We ran HSE06 on Cu substituting for Zr in monoclinic zirconium dioxide (space group P21/c, monoclinic) (charge 0, spin 1/2, about C1 symmetry, nucleus: O with 2 Zr at 2.08 to 2.11 Å and 1 O at 2.38 Å, with the most spin) and found that its isotropic hyperfine interaction with the oxygen-17 nucleus is -44.4 MHz, its electron–nuclear dipolar coupling constant T for ¹⁷O (A∥ = A_iso + 2T) is -120 MHz, its eQV_zz/h at the ¹⁷O nucleus is -13.4 MHz, its η_EFG is 0.24, its Voronoi spin population of the atom is 0.792 electrons and its spin-up minus spin-down s occupation in the atom's PAW sphere is 0.011 electrons.

When the aqueous complexation reaction [Cu(H2O)6]2+ + C3H4N2 = [Cu(C3H4N2)(H2O)5]2+ + H2O (ligand, in any protonation state: pyrazole) is calculated with PBE0-D3(BJ)/SMD//B3LYP-D4 with no outer waters (remark: the same calculation in ωB97M-V/SMD missed its lab check; the method's mean absolute error on like measurements is 8.8 log units), the log10 of the association constant at 25 °C is 4.9.

When an H on metal at an O vacancy holding two H (charge 0) in amorphous In-Ga-Zn oxide (In:Ga:Zn = 5:1:3) is calculated with HSE06 on r²SCAN geometries (remark: such values missed their lab check, which had only other elements; a learned potential made the glass; some sites include a lasting rearrangement of the glass), the absolute ²H quadrupole coupling constant C_Q, averaged over 8 sites is 0.052 MHz, the ²H quadrupole coupling e²qQ/h (C_Q), smallest magnitude among 8 sites is 0.035 MHz, the ²H nuclear quadrupole coupling constant C_Q (absolute value, maximum over 8 sites) is 0.060 MHz and the 1σ variation over 8 sites in the unsigned ²H NMR quadrupolar coupling C_Q is 0.009 MHz.

When the etch step (*N)3Si(NH2) + H2O(g) → (*N)3Si(OH) + NH3(g) (H2O replacing NH2) on β-Si3N4(10-10) with 4.5 NH2 and 4.5 NH per nm² (1.32 nm² cell) is calculated with HSE06-D3(BJ)//r²SCAN+rVV10 with a CCSD(T) cluster correction (remark: r2SCAN+rVV10 missed its lab check on barriers), the intrinsic activation barrier (referenced to the adsorbed reactants) is 1.40 eV, the transition-state energy relative to the separated reactants is 0.86 eV and the transition-state energy relative to the adsorbed products is 1.88 eV.

We ran r²SCAN with semicore states on an O atom (bonded to 2 In, 1 Ga and 1 Zn at 2.00 to 2.16 Å) in a-InGaZnO4 (cooling rate 270 K/ps) (defect-free, quenched sample 8) (remark: such values missed their lab check; a learned potential made the glass) and found that its C_Q(¹⁷O) is 2.42 MHz.

When a Ga atom (bonded to 4 O; to 5 O without the defect; 2.37 Å from the defect) at an O vacancy holding two H (charge +2; as one H on metal and a hydroxyl; the missing O was bonded to 3 Ga; nearest metals Ga at 1.8 Å, Ga at 2.4 Å, Ga at 2.8 Å, Ga at 2.9 Å and Ga at 3.1 Å) in amorphous In-Ga-Zn oxide (In:Ga:Zn = 1:4:1) is calculated with LAK on r²SCAN geometries (remark: such values missed their lab check; a learned potential made the glass), the quadrupole interaction constant C_Q of the ⁷¹Ga nucleus is -22.1 MHz.

When an O atom (bonded to 2 In and 2 Ga at 1.89 to 2.26 Å) in indium gallium oxide (amorphous, 1 In per 1 Ga) (defect-free, quenched sample 4) is calculated with r²SCAN with semicore states (remark: such values missed their lab check; a learned potential made the glass), the C_Q(¹⁷O) is 2.08 MHz.

When the Ta(CH3NCH2)_ads → Ta_ads + CH3NCH2_ads step on the Al-terminated Al3Ta(110) surface is calculated with harmonic transition-state theory on r²SCAN+rVV10//rev-vdW-DF2 (remark: the same calculation in rev-vdW-DF2 missed its lab check on barriers), the log10 of the forward rate constant in s⁻¹ at 200 °C is -5.2, the log10 of the forward rate constant in s⁻¹ at 300 °C is -1.8, the log10 of the forward rate constant in s⁻¹ at 400 °C is 0.5 and the 300 °C reverse rate constant per site at unit coverages, log10(k/s⁻¹) is 9.4.

We ran r²SCAN+rVV10 on the reaction Hhfac → hfac* + H* (by O-H scission; Hhfac = hexafluoroacetylacetone (enol)) on bare Cu(111) slab (0.88 nm² cell) (remark: this method missed its lab check on barriers) and found that its ΔE‡ (from the adsorbed state) is 0.84 eV and its transition-state energy relative to the separated reactants is 0.01 eV.

When the bond scission of adsorbed OSiO that gives SiO* and O* on ruthenium (10-15) is calculated with harmonic transition-state theory on rev-vdW-DF2 (remark: this method missed its lab check on barriers), the log10 of the forward rate constant in s⁻¹ at 200 °C is 1.4, the log10 of the forward rate constant in s⁻¹ at 300 °C is 3.4, the log10 of the forward rate constant in s⁻¹ at 400 °C is 4.9 and the 300 °C reverse rate constant per site at unit coverages, log10(k/s⁻¹) is 0.6.

When gaseous RuO3 is calculated with PBE0-D3(BJ), the Ru-O bond distance, center to ligand is 1.664 Å, the central Ru atomic charge from intrinsic atomic orbitals is 1.52 e and the net atomic charge of the central ruthenium atom by Bader partitioning is 1.92 e.

We ran rev-vdW-DF2 on dissociation of adsorbed CH into adsorbed C and H atoms on the Al/Co-terminated CoAl(110) surface (remark: not checked against measurements) and found that its reaction energy at infinite separation of the adsorbed species is 0.03 eV.

When C2HF⁻ formation from gas-phase CH2=CF by electron attachment with loss of a neutral hydrogen atom (parent molecule: 1-fluorovinyl radical) is calculated with B2GP-PLYP-D3(BJ)//ωB97X-D3(BJ) (remark: not checked against measurements), the minimum energy thermochemically required for the reaction at 0 K is 2.38 eV.

We ran PBEsol on HSE06 geometries on a defect pair of Mg substituting for Si and a vacant C site in 4H-silicon carbide (space group P63mc, hexagonal) (4H polytype, charge +1, spin 1/2, on the hexagonal site of Si and the quasi-cubic site of C, about C1 symmetry, nucleus: Si with 4 C at 1.86 to 1.89 Å, 1.86 Å from the atom with the most spin) and found that its Voronoi spin population of the atom is 0.005 electrons.

We ran LC-ωPBE-D3(BJ)/SMD//B3LYP-D4 on the aqueous reaction HOOCCOOH + Ga(OH)2(NHGa(OH)2(H2O))(H2O) → Ga(OH)2(OC(O)(C(O)(OH)))(H2O) + Ga(OH)2(NH2)(H2O) (undissociated molecules at 1 mol/L in pure water, no explicit solvent) (remark: checked against only a few measurements) and found that its Gibbs free energy of reaction at 25 °C is -34.8 kJ/mol.

We ran binary-encounter-Bethe (BEB) theory on Hartree-Fock orbitals with an ωB97M-V threshold on gaseous YH(OEt)2 (name: diethoxohydridoyttrium) (remark: not checked against measurements; Hartree-Fock's electronic state may differ from DFT's) and found that its total electron-impact ionization cross section at 70 eV is 18.2 Å², its total electron-impact ionization cross section at 100 eV is 18.0 Å², its total electron-impact ionization cross section at 200 eV is 14.6 Å², its total electron-impact ionization cross section at 500 eV is 8.68 Å² and its total electron-impact ionization cross section at 1000 eV is 5.29 Å².

When the gas-phase reaction CH3OH → CH2OH + H is calculated with CCSD(T)//PBE0-D3(BJ) (remark: not checked against measurements), the reaction enthalpy ΔrH at T = 298 K is 401.2 kJ/mol.

We ran a collision-limit estimate on r²SCAN-D4//PBE0-D3(BJ) on the gas-phase reaction Ru(PhEt)(tBu-dad) → Ru(tBu-dad) + PhEt (PhEt: ethylbenzene, tBu-dad: 1,4-di-tert-butyl-1,4-diazabutadiene) (remark: not checked against measurements; the program warned about an electronic state; a ground state's spin is unsure) and found that its common logarithm of an upper bound on the high-pressure-limit rate constant in s⁻¹ at 200 °C is -9.4, its common logarithm of an upper bound on the high-pressure-limit rate constant in s⁻¹ at 300 °C is -4.0 and its common logarithm of an upper bound on the high-pressure-limit rate constant in s⁻¹ at 400 °C is -0.3.

We ran r²SCAN on r²SCAN+rVV10 geometries on a Cl atom (bonded to Ta; Cl-Ta 2.30 Å) of intact adsorbed TaCl5 on adsorbate-free Si(100) with buckled Si-Si dimers in a p(2×2) arrangement (coverage 0.85 per nm²) (remark: partly dissociated, with a bond stretched by over 18%; at best metastable, as a reacted form is lower) and found that its net Bader charge of the chlorine atom in the ground state is -0.50 e.

When gaseous TMDSO (name: 1,1,3,3-tetramethyldisiloxane) is calculated with binary-encounter-Bethe (BEB) theory on Hartree-Fock orbitals with an ωB97M-V threshold, the peak electron-impact TICS is 19.2 Å².

We ran rev-vdW-DF2//r²SCAN+rVV10 on tetrakis(ethylmethylamido)hafnium adsorbed on a full inhibitor layer of bis(dimethylamino)dimethylsilane (bound by SiMe2(NMe2)2 + H* → SiC4H12N* + C2H7N; 1.7 per nm²) on a-HfO2 with an OH site density of 6.7 sites/nm² (1.19 nm² cell) (remark: not checked against measurements; one patch of a glass that a learned potential made) and found that its energy of molecular adsorption, with negative values meaning bound is -0.85 eV.

When [InF3(H2O)4](aq) (pentagonal bipyramidal, singlet) is calculated with ωB97M-V/SMD//B3LYP-D4 with no outer waters, the energy of the highest occupied molecular orbital is -11.771 eV, the E(LUMO) (may correspond to a diffuse state) is 0.195 eV, the ΔE_solv (continuum model) is -189.1 kJ/mol and the dipole moment is 7.77 D.

We ran HSE06 on r²SCAN geometries on an O atom (bonded to 2 In, 1 Ga and 1 Zn at 1.88 to 2.22 Å) in a-In–Ga–Zn–O with cation ratio In:Ga:Zn = 10:1:1 (defect-free, quenched sample 4) (remark: such values missed their lab check; a learned potential made the glass) and found that its C_Q(¹⁷O) is -2.81 MHz.

When the bond scission of adsorbed CHCHC that gives CCHC* and H* on rhodium (111) is calculated with harmonic transition-state theory on r²SCAN+rVV10//rev-vdW-DF2 (remark: the same calculation in rev-vdW-DF2 missed its lab check on barriers; the slab's lower magnetic state isn't used), the log10 of the forward rate constant in s⁻¹ at 200 °C is 6.4, the log10 of the forward rate constant in s⁻¹ at 300 °C is 7.6, the log10 of the forward rate constant in s⁻¹ at 400 °C is 8.4 and the 300 °C reverse rate constant per site at unit coverages, log10(k/s⁻¹) is 8.2.

We ran r²SCAN+rVV10 on the reaction Si-O + HF → Si-F + H-O of one molecule with one Si-O bond in BPSG (Si28B6P4O75 model, Si:B:P = 14:3:2) (at one 1.61 Å bond picked for a low product, with the attacked Si bonded to 4 O, and the leaving O to 1 B and 1 Si at an angle of 130° to the bond, in the product) (remark: the glass is a bond-switching model) and found that its net Bader charge of the silicon atom under attack is 3.26 e, its Bader charge on the leaving O atom is -1.44 e, its Bader charge q of the F from the incoming molecule is -0.85 e and its transferred-H Bader charge is 0.64 e.

When the reaction Nb(CH3)3Cl2(g) + Si3H8(g) → NbSi2(s) + SiCl2(g) + 5/2 H2(g) + 3 CH4(g) is calculated with RPBE//rev-vdW-DF2 (remark: this method missed its lab check, putting depositions too far uphill), the ΔE_elec of reaction is -3.33 eV, the reaction Gibbs energy at 200 °C with all gaseous species at partial pressures of 1 bar is -5.42 eV, the reaction Gibbs energy at 300 °C with all gaseous species at partial pressures of 1 bar is -5.86 eV and the reaction Gibbs energy at 400 °C with all gaseous species at partial pressures of 1 bar is -6.29 eV.

When the bond scission of adsorbed MoOCl4 that gives MoOCl3* and Cl* on molybdenum (321) is calculated with r²SCAN+rVV10//rev-vdW-DF2 (remark: the same calculation in rev-vdW-DF2 missed its lab check; it probably has a faster way to split; further bonds break past the saddle), the barrier height from the adsorbed reactant to the transition state is 0.06 eV and the energy of the activated complex relative to the reactant in the gas phase is -7.53 eV.

We ran PBEsol on Ta3Sn (space group Pm-3n) (r2SCAN structure) and found that its specific Sharvin conductance, (001) plane is 0.683 ×10¹⁵ S/m², its specific Sharvin conductance, (110) plane is 0.730 ×10¹⁵ S/m² and its specific Sharvin conductance, (111) plane is 0.744 ×10¹⁵ S/m².

We ran HSE06 on an O vacancy holding two H in amorphous Ga-Zn oxide (Ga:Zn = 2:1) (mean over sites) (remark: a learned potential made the glass; not checked against measurements) and found that its ΔE_fill per H from H2 gas, empty vacancy q = 0, filled vacancy q = 0, EF at CBM (negative = energetically favourable) is 0.09 eV and its ΔE_fill per H from H2 gas, empty vacancy q = +2, filled vacancy q = 0, EF at CBM (negative = energetically favourable) is -0.42 eV.

We ran HSE06 + Boltzmann transport with a constant relaxation time on InNiY (space group P-62m, hexagonal) (r2SCAN structure) (remark: the same calculation in r2SCAN missed its lab check on Hall coefficients for a constant mean free path; so anisotropic that a polycrystal's value can lie far from the mean) and found that its ordinary Hall coefficient for B ∥ a and ωcτ ≪ 1 at 295 K (RH < 0 for electrons) is 1.56 ×10⁻¹⁰ m³/C, its ordinary part of the weak-field Hall coefficient at 295 K for H//c (RH < 0 if electron-like) is 10.7 ×10⁻¹⁰ m³/C and its low-field ordinary Hall constant at 295 K, averaged over field directions (positive if hole-like) is 4.59 ×10⁻¹⁰ m³/C.

We ran rev-vdW-DF2 on the dissociation of adsorbed NO into adsorbed N and O on Ni/Si-terminated NiSi(111) and found that its r(N···O) of the scissile bond in the transition structure is 1.80 Å, its abs(ν_imag) at the TS, rigid slab is 468 cm⁻¹, its q_ads(TS), net Bader charge is -2.52 e and its ΔZPE‡ (forward) is -0.04 eV.

We ran DD-PBE0 on Cl occupying the oxygen site in amorphous 4:2:3 In-Ga-Zn oxide (at an O site originally bonded to In at 2.05 Å, In at 2.10 Å, In at 2.11 Å, Fermi level at the conduction band minimum, against ½Cl2 and ½O2) (remark: a learned potential made the glass; not checked against measurements; one site in one model) and found that its defect formation energy E^f[X^q] for q = +1 is 2.12 eV.